| crystal | space group | system | theory | remark | result |
|---|---|---|---|---|---|
| Li$_{3}$AgHg$_{2}$Si$_{2}$Se$_{8}$ | P1, triclinic | - | DFT-PBEsol | - | heat of formation -0.6 eV per atom |
| delafossite LaCuO2 | R-3m | Nb substituting for La, 1 in 8 | DFT-PBEsol | doubtful | total spin moment m$_{s}$ of the cell 0.185 μB; max. atomic spin moment m$_{s}$ 0.159 μB |
| TaSe2H | R3m | sheet, 3 layers | DFT (LDA) | doubtful | ionization potential (IP) 5.6 eV |
| D03 Fe$_{3}$Ga | - | - | DFT-r2SCAN | doubtful: the average over energy may be far from the value at the Fermi level itself, and can even change the other way | density of states within about 0.4 eV of the Fermi energy 0.746 states/eV per atom; spin polarization P close to the Fermi level -55.83 % |
| FeBi2F8 | C2/m | (100) surface, 9.3 Å film | DFT-PBEsol | - | max. atomic spin moment m$_{s}$ 3.402 μB |
| Cu$_{3}$AsS$_{4}$ | P$\bar{4}$3m, cubic | Bi incorporated on the As sublattice (BiAs), substitution level 1/4 | DFT-PBEsol | - | density of states within about 0.4 eV of the Fermi energy 0.440 states/eV per atom |
| MgTiFe$_{4}$ | F$\bar{4}$3m, cubic | Ag incorporated on the Mg sublattice (AgMg), substitution level 1/4 | WC | doubtful: it includes the strain energy of another functional's geometry | energy of substitution 0.7 eV |
| CaYAuSn(110) | F$\bar{4}$3m, cubic | slab thickness = 12.9 Å | r²SCAN+SOC | doubtful: it includes the strain energy of another functional's geometry | surface energy γ 0.7 J/m^2 |
| Hf4Pd4Te15Cl | P3m1 | - | r²SCAN+rVV10 | - | density of states within about 0.4 eV of the Fermi energy 0.354 states/eV per atom |
| NiPd$_{5}$Fe$_{2}$ | I4/mmm, tetragonal | - | EAM (force field) | - | transverse elastic wave velocity in the polycrystal 2.289 km/s; Debye temperature Θ$_{D}$ from the average sound velocity 320.8 K |
| Cr$_{3}$Pd$_{7}$(110) | C2/m, monoclinic | slab thickness = 14.9 Å | r²SCAN+rVV10 | not the ground state | magnetization M 1.1 μB/atom |
| Ta$_{3}$Ru(110) | Fm$\bar{3}$m, cubic | slab thickness = 6.8 Å | DFT-HSE06 | doubtful: it includes the strain energy of another functional's geometry | surface energy γ 2.9 J/m^2 |
| α-PbO2-type magnesium difluoride | - | Bi incorporated on the Mg sublattice (BiMg), substitution level 1/8 | PET-OMat-S (machine-learned potential) | - | energy of substitution 6.6 eV |
| L12 Pd$_{3}$Ag(111) | - | slab thickness = 11.3 Å | rMS-RPBEl | doubtful | density of states within about 0.2 eV of the Fermi energy 1.082 states/eV per atom |
| AgCd$_{2}$GaSe$_{4}$(100) | I$\bar{4}$2m, tetragonal | slab thickness = 9.0 Å | DFT (LDA) | doubtful: it includes the strain energy of another functional's geometry | surface energy γ 0.7 J/m^2 |
| YZr2N3 | I4/mmm | (001) surface, 13.9 Å film | SevenNet-l3i5 (machine-learned potential) | - | surface energy γ 1.2 J/m^2 |